Calculated properties

| crystal | space group | method | result | experiment |
|---|---|---|---|---|
| In$_2$Sn$_2$Se$_5$ | C2/m | hybrid DFT (HSE06) | calculated least direct gap 0.65 eV; calculated band gap with spin-orbit coupling 0.52 eV; calculated least direct gap with spin-orbit coupling 0.64 eV | - |
| C$_{26}$H$_{34}$Cl$_2$N$_6$O$_4$ | P$\bar{1}$ | hybrid DFT (HSE06) | calculated least direct gap 4.00 eV; calculated band gap with spin-orbit coupling 4.00 eV | - |
| KTaBr$_3$Cl$_3$ | R3m | hybrid DFT (HSE06) | calculated least direct gap 2.91 eV; calculated band gap with spin-orbit coupling 2.78 eV; calculated least direct gap with spin-orbit coupling 2.78 eV | - |
| barium diiodide (BaI$_2$) | P$\bar{6}$2m | hybrid DFT (HSE06) | calculated least direct gap 3.88 eV; calculated band gap with spin-orbit coupling 3.50 eV; calculated least direct gap with spin-orbit coupling 3.50 eV | - |
| C$_{23}$H$_{22}$O$_5$ | P1 | hybrid DFT (HSE06) | calculated least direct gap 3.42 eV; calculated band gap with spin-orbit coupling 3.42 eV | - |
| Li$_3$RhF$_6$ | R$\bar{3}$ | hybrid DFT (HSE06) | calculated least direct gap 4.70 eV; calculated band gap with spin-orbit coupling 4.59 eV | - |
| CdAl4Sb4S | R3m | GW (G0W0 from r²SCAN) | calculated least direct gap 1.56 eV; quasiparticle weight at valence top 0.78; quasiparticle weight at conduction bottom 0.79; calculated band gap with spin-orbit coupling 1.36 eV; calculated least direct gap with spin-orbit coupling 1.36 eV | - |
| K$_2$SrVB$_5$O$_{12}$ | P2$_1$ | DFT (r2SCAN) | calculated least direct gap 4.40 eV | - |
| Fr$_4$Mn$_3$F$_{10}$ | I4/mmm | hybrid DFT (HSE06) | calculated least direct gap 5.26 eV; calculated band gap with spin-orbit coupling 5.16 eV | - |
| BaPdS$_2$ | Cmcm | hybrid DFT (HSE06) | calculated least direct gap 1.19 eV; calculated band gap with spin-orbit coupling 1.19 eV | - |
| K$_3$LaU$_2$Te$_6$ | C2/m | hybrid DFT (HSE06) | calculated least direct gap 1.38 eV | - |
| C$_{30}$H$_{41}$KO$_6$Si | R3m | hybrid DFT (HSE06) | calculated least direct gap 3.92 eV; calculated band gap with spin-orbit coupling 3.90 eV | - |
| RbTaOCl4 | C2 | hybrid DFT (HSE06) | calculated least direct gap 4.35 eV; calculated band gap with spin-orbit coupling 4.19 eV; calculated least direct gap with spin-orbit coupling 4.31 eV | - |
| Ba2LaBiO6 | P21/c | hybrid DFT (HSE06) | calculated least direct gap 3.76 eV; calculated band gap with spin-orbit coupling 3.48 eV; calculated least direct gap with spin-orbit coupling 3.80 eV | Ba2LaBiO6 (monoclinic double perovskite, C2/m): optical gap = 1.77 eV (powder, diffuse reflectance); Ba2LaBiO6 (phase not stated): optical gap = 1.77 eV (powder, diffuse reflectance) |
| CsRbPdI$_4$ | Pmmm | hybrid DFT (HSE06) | calculated least direct gap 2.14 eV; calculated band gap with spin-orbit coupling 1.75 eV; calculated least direct gap with spin-orbit coupling 2.00 eV | - |
| Tl$_3$Cd$_2$I$_7$ | Pbam | hybrid DFT (HSE06) | calculated least direct gap 2.59 eV; calculated band gap with spin-orbit coupling 2.25 eV; calculated least direct gap with spin-orbit coupling 2.45 eV | - |
| ZnGa2Te4 | I-42m | r²SCAN+rVV10 | calculated least direct gap 0.95 eV; calculated band gap with spin-orbit coupling 0.62 eV | ZnGa2Te4 (defect chalcopyrite, I-4): band gap = 1.35 eV (298 K, structure assignment uncertain); ZnGa2Te4 (phase not stated): band gap = 1.35 eV (298 K, structure uncertain) |
| K$_3$Mn$_2$Cl$_2$F$_5$ | I4/mmm | r²SCAN+U | calculated least direct gap 4.66 eV | - |
| Cs$_3$Au$_2$O$_4$ | C2 | DFT (r2SCAN) | calculated least direct gap 1.77 eV; calculated band gap with spin-orbit coupling 1.65 eV | - |
| RbZnScBr6 | P312 | hybrid DFT (HSE06) | calculated least direct gap 4.27 eV; calculated band gap with spin-orbit coupling 4.11 eV; calculated least direct gap with spin-orbit coupling 4.11 eV | - |
| Ba6P3Br2Cl | P-3m1 | hybrid DFT (HSE06) | calculated least direct gap 1.86 eV; calculated band gap with spin-orbit coupling 1.84 eV | - |
| Rb$_7$K$_5$O$_6$ | Amm2 | hybrid DFT (HSE06) | calculated least direct gap 1.91 eV; calculated band gap with spin-orbit coupling 1.81 eV | - |
| Mg(SH)Cl | P6$_3$mc | hybrid DFT (HSE06) | calculated least direct gap 4.82 eV; calculated band gap with spin-orbit coupling 4.79 eV | - |
| CsRb$_2$SrBr$_5$ | Immm | hybrid DFT (HSE06) | calculated least direct gap 5.00 eV; calculated band gap with spin-orbit coupling 4.94 eV | - |
| LiNiF$_4$ | P2$_1$/c | r²SCAN+U | calculated least direct gap 1.49 eV | - |
| GdIrH$_6$ | R$\bar{3}$m | hybrid DFT (HSE06) | calculated least direct gap 3.01 eV; calculated band gap with spin-orbit coupling 2.64 eV | - |
| KCaPO$_4$ | Pnma | DFT (r2SCAN) | calculated least direct gap 6.14 eV | - |
| CaPb$_2$O$_2$Cl$_2$ | C2/m | hybrid DFT (HSE06) | calculated least direct gap 3.53 eV; calculated band gap with spin-orbit coupling 3.32 eV; calculated least direct gap with spin-orbit coupling 3.40 eV | - |
| Rb2MgBr3Cl | Immm | hybrid DFT (HSE06) | calculated least direct gap 5.53 eV; calculated band gap with spin-orbit coupling 5.31 eV | - |
| K2RhBr5 | Cmcm | r²SCAN+rVV10 | calculated least direct gap 1.02 eV | - |
| NaCeCuCl$_6$ | C2/c | hybrid DFT (HSE06) | calculated least direct gap 1.27 eV | - |
| TeF6 | Pnma | hybrid DFT (HSE06) | calculated least direct gap 7.16 eV; calculated band gap with spin-orbit coupling 7.16 eV; calculated least direct gap with spin-orbit coupling 7.16 eV | - |